Mg2PBr [R3m] by RPBE → calculated min. direct gap 0.647 eV
rock-salt HfC [Fm-3m], +2% biaxial strain in the (001) plane, other dimensions held by RPBE → DOS within ~0.2 eV of E_F 0.139 states/eV per atom, elastic strain energy 17.67 meV atom⁻¹, mean biaxial stress (tension positive) 10.51 GPa
CdMnSeTe [R3m] by DFT-PBE (remark: not the ground state) → maximum spin magnetic moment on a single atom 4.524 Bohr magnetons
SnGe6C [P3m1, no. 156], +1% uniaxial strain along [0001] by DFT-PBEsol → DOS within ~0.2 eV of E_F 0.066 states/eV per atom, elastic strain energy 1.125 meV atom⁻¹, σ (uniaxial, tension positive) 1.697 GPa
ordered Ge0.75Si0.25O2 [R-3, no. 148], -3% biaxial strain in the (10-10) plane by DFT-PBEsol → mean atomic volume 8.0 Å3/atom
ordered Zr0.25Ti0.75Si2 [C222, no. 21] by PET-OMAD-S (machine-learned potential) → mean atomic volume 14.4 Å3/atom
cubic SnCsBr3, -1% uniaxial strain along [110] by PBE+D3(BJ) → conduction-band effective mass 0.11 m_e
NbHf2CN2 [I4mm, no. 107] by MACE-MPA-0 (machine-learned potential) → minimum optical phonon frequency ω_min at the Γ point (imaginary modes negative) 100.8 1/cm
GaTlSeTe [P-6m2, no. 187], at 1 GPa by PBEsol+D3 → calculated band gap E_g 0.00 eV
Ru2CoPtSi8 (ruthenium cobalt platinum silicide) [R3m, no. 160] by vdW-DF-C09 → DOS within ~0.4 eV of E_F 0.373 states/eV per atom
Pb3ZrTi2O9 (lead zirconium titanium oxide) [Cmm2, no. 35], at 2.5 GPa by DFT-PBE (remark: doubtful) → b-axis lattice constant 16.82 Å, lattice constant c 4.318 Å, smallest first-neighbour distance of zirconium 1.982 Å, relative volume variation -5.172 %
PtSSe, isolated sheet, -1% biaxial strain in its plane by MS2 → elastic strain energy 2.774 meV atom⁻¹, mean in-plane 2D stress (positive = tensile) -1.094 N/m